With r2SCAN+rVV10//rev-vdW-DF2, we obtain for the reaction Al(CH3CH(CH2)CH3)* + H* → Al* + CH3CH(CH3)CH3* on Al/Cu-terminated η2-CuAl(001) (axes b < c < a) (remark: this method puts whole depositions too far uphill) a reaction energy (each species adsorbed separately) of -0.26 eV.
Calculations on BH$_{3}$* + F* → BH$_{2}$* + HF* on Rh(111) (11.9 F/nm² precoverage) (1.01 nm² cell) with optB88-vdW//rev-vdW-DF2 (remark: not checked against measurements; an adsorbed state may be short-lived) yield a reaction energy (each species adsorbed separately) of -2.14 eV.
With r2SCAN+rVV10, we obtain for the reaction Zn-O + HCl → Zn-Cl + H-O of one molecule with one Zn-O bond in ZnSnO$_{3}$ glass (at one 2.01 Å bond picked for a low transition state, with the attacked Zn bonded to 4 O, and the leaving O to 2 Sn and 1 Zn at angles of 98° and 132° to the bond) (remark: this method missed its lab check on reaction energies; a learned potential made the glass; other bonds change too; the search is unsure in glasses with a metal; the molecule falls apart with no barrier; includes a lasting rearrangement of the glass) a reaction energy (from the free gas and the empty glass, negative if favourable) of -0.04 eV.
With rev-vdW-DF2//r2SCAN+rVV10, we obtain for the reaction ZnEt* → Zn* + Et* (further dissociation; following ZnEt2 → ZnEt* + Et*; the grafted Zn is bonded to one Ge of the surface) on bare Ge(100), with buckled dimers (p(2×2)) (1.28 nm² cell) (remark: not checked against measurements) a reaction energy of -0.43 eV.
Calculations on the reaction Al(CH3CH(CH2)CH3)F2* → AlF2* + CH3CH(CH2)CH3* on Al/Ru-terminated RuAl(110) with rev-vdW-DF2 (remark: this method puts whole depositions too far uphill) yield a reaction energy (each species adsorbed separately) of -0.28 eV.
With r2SCAN+rVV10, we obtain for the etch step *NH2 + *NH → *N + NH3(g) (NH3 forming from NH2 and a neighbouring NH; once the site has reacted with 3 HBr) on bare TiN(100) (1.16 nm² cell) (remark: not checked against measurements; other bonds change too; the initial surface may have a lower form; the reference surface relaxed to a lower form) a reaction energy (to the separated products, at the best site found) of 0.09 eV.
Calculations on the reaction Hf(cyclo[C(CH2)CHCHCHCH])* → Hf* + cyclo[C(CH2)CHCHCHCH]* on Si-terminated HfSi(210) (axes b < c < a) with RPBE//rev-vdW-DF2 (remark: this method puts whole depositions too far uphill) yield a reaction energy (each species adsorbed separately) of 2.04 eV.
With rev-vdW-DF2, we obtain for the reaction Al(N(CH3)2)2I* → Al(N(CH3)2)I* + N(CH3)2* on Al-terminated D023-ZrAl3(110) (remark: this method puts whole depositions too far uphill) a reaction energy (each species adsorbed separately) of -0.39 eV.
Calculations on the reaction O-H* + O-B(OiPr)2* → (O)2B(OiPr)* + iPrOH (later ligand exchange; following O-H* + B(OiPr)3 → O-B(OiPr)2* + iPrOH; the grafted B is bonded to one O of the surface) on amorphous SiO$_{2}$ with a surface OH density of 4.1 nm⁻² (1.45 nm² cell) with HSE06-D3(BJ)//r2SCAN+rVV10 (remark: not checked against measurements; one patch of a glass that a learned potential made) yield a reaction energy (to the separated products) of 1.07 eV, a reaction energy (to the separated products, at the best site found) of 1.08 eV, a reaction energy (to the adsorbed products, before desorption) of 0.67 eV and a desorption energy of the gaseous product of 0.39 eV.
Calculations on SiHOC(CH$_{3}$)(CHC(CH$_{3}$)(O))* → SiOC(CH$_{3}$)(CHC(CH$_{3}$)(O))* + H* on Ir(100) with r2SCAN+rVV10//rev-vdW-DF2 (remark: not checked against measurements) yield a reaction energy (each species adsorbed separately) of -0.51 eV.
With r2SCAN+rVV10//rev-vdW-DF2, we obtain for CH$_{3}$F(ads) → CH$_{3}$(ads) + F(ads) on NiSi(010) (Ni/Si termination, b < a < c) (remark: not checked against measurements) a reaction energy (each species adsorbed separately) of -3.08 eV.
With rev-vdW-DF2//r2SCAN+rVV10, we obtain for the reaction Si2H5* → SiH2* + SiH3* (decomposition of an adsorbed fragment; the group's SiH3 moves to a surface Si atom that is two bonds from its site, and its Si atom bonds to a surface Ge atom that is two bonds from its site) at the two atoms of one dimer (Si-Si2H5 and Si-H) on otherwise clean Si0.5Ge0.5(001)-2×1, strained to the lattice of Si (−2.0%) (2.36 nm² cell) (remark: not checked against measurements; one random arrangement of the alloy; the reference surface isn't in its lowest form) a reaction energy (to the product, at the best site found) of -0.64 eV.
Calculations on the etch step (*Si)2(*SiF)SiF + F(g) → (*Si)2SiF2 + *SiF• (F• breaking the Si-Si dimer bond) on Si(100) 2×1 with both atoms of every dimer bearing one F (1.18 nm² cell) with HSE06-D3(BJ)//r2SCAN+rVV10 with a ωB97M-V cluster correction (remark: not checked against measurements) yield a reaction energy (from the separated reactants to the product) of -3.94 eV.
Calculations on CH$_{3}$NC(CH$_{3}$)(O)NCH$_{2}$(a) → CH$_{3}$NC(CH$_{3}$)O(a) + CH$_{2}$N(a) on the cobalt (0001) surface with optB88-vdW//rev-vdW-DF2 (remark: not checked against measurements) yield a reaction energy (each species adsorbed separately) of -1.43 eV.
Calculations on the surface reaction CH$_{3}$NH$_{2}$_ads → CH$_{3}$NH_ads + H_ads on tetragonal MoSi$_{2}$(110) terminated by both Mo and Si atoms with optB88-vdW//rev-vdW-DF2 (remark: not checked against measurements) yield a reaction energy (each species adsorbed separately) of 0.13 eV.
Calculations on the reaction Al-O + H2 → Al-H + H-O of one molecule with one Al-O bond in HfAl$_{2}$O$_{5}$ glass (at one 1.82 Å bond picked as typical, with the attacked Al bonded to 5 O, and the leaving O to 3 Al at angles of 98° and 132° to the bond) with PBE0-D3(BJ) on r2SCAN+rVV10 geometries (remark: the same calculation in r2SCAN+rVV10 missed its lab check on reaction energies; a learned potential made the glass; other bonds change too; the search is unsure in glasses with a metal; the attacked bond doesn't fully break) yield a reaction energy (from the free gas and the empty glass, negative if favourable) of 1.35 eV.
Calculations on I abstraction from CH$_{3}$CH$_{2}$I* to give C$_{2}$H$_{5}$* and I* on Mo(110) bearing 1.7 PhEt per nm² (1.75 nm² cell, PhEt: ethylbenzene) with r2SCAN+rVV10//rev-vdW-DF2 (remark: not checked against measurements; the search may have missed a lower arrangement of the layer) yield a reaction energy (each species adsorbed separately) of -2.29 eV.
With RPBE//r2SCAN+rVV10, we obtain for the etch step (*N)2SiF2 + HF(g) → (*N)SiF3 + *NH (HF breaking the Si-N back bond; once the site has reacted with 1 HF) on amorphous Si$_{3}$N$_{4}$ functionalized with NH$_{2}$ (4.3/nm²) and NH (4.3/nm²) (at the Si that starts bonded to F at 1.59, F at 1.60, N at 1.72 and N at 1.73 Å, whose 1.72 Å bond breaks, 1.16 nm² cell) (remark: not checked against measurements; its edge-sharing tetrahedra may be unusually reactive; one patch of a glass that a learned potential made; one site of one small amorphous model; the surface is metastable, as it has a lower form) a reaction energy (from the separated reactants to the product) of -0.64 eV.
Calculations on Al(CH$_{2}$CHCH$_{2}$)(C$_{2}$H$_{5}$)(a) → Al(CH$_{2}$CHCH$_{2}$)(a) + C$_{2}$H$_{5}$(a) at the Al-terminated Ni$_{2}$Al$_{3}$(10-11) surface with r2SCAN+rVV10//rev-vdW-DF2 (remark: this method puts whole depositions too far uphill) yield a reaction energy (each species adsorbed separately) of -0.05 eV.
With RPBE//r2SCAN+rVV10, we obtain for the reaction C2H5* + H* → C2H6(g) (recombinative desorption) at two neighbouring top atoms (N-C2H5 and N-H) on otherwise H-covered InN(000-1) (H on three top atoms in four, 1.30 nm² cell) (remark: not checked against measurements; its electronic state is in doubt) a reaction energy (to the adsorbed products, before desorption) of 3.22 eV and a desorption energy of the gaseous product of -0.16 eV.
Calculations on the reaction Co(tmeda)Cl2* → Co(CH3N(CH3)CH2CHN(CH3)CH3)Cl2* + H* on Si-terminated CoSi2(111) (tmeda: tetramethylethylenediamine) with RPBE//rev-vdW-DF2 (remark: this method puts whole depositions too far uphill; a bond is so stretched that an adsorbate may be little more than its pieces) yield a reaction energy (each species adsorbed separately) of 0.11 eV.
With PBE0-D3(BJ) on r2SCAN+rVV10 geometries, we obtain for the reaction Si-C + HCl → Si-Cl + H-C of one molecule with one Si-C bond in hydrogenated amorphous SiC with 42 atomic percent hydrogen (simulated as Si$_{40}$C$_{44}$H$_{60}$) (at one 1.9 Å bond picked for a low transition state, with the attacked Si bonded to 4 C, and the leaving C to 4 Si at angles of 84°, 104° and 136° to the bond) (remark: the same calculation in r2SCAN+rVV10 missed its lab check on reaction energies; the glass is a bond-switching model) a reaction energy (from the free gas and the empty glass, negative if favourable) of -0.11 eV.
Calculations on the reaction Ta((CH3)3CN)(N(CH3)2)3* → Ta(CH3C(CH2)(CH3)N)(N(CH3)2)3* + H* on N-terminated ε-TaN(10-11) with optB88-vdW//rev-vdW-DF2 (remark: this method puts whole depositions too far uphill) yield a reaction energy (each species adsorbed separately) of -0.75 eV.
Calculations on the reaction NH* → H* + N* on Al-terminated NiAl(100) with optB88-vdW//rev-vdW-DF2 (remark: not checked against measurements) yield a reaction energy (each species adsorbed separately) of -0.27 eV.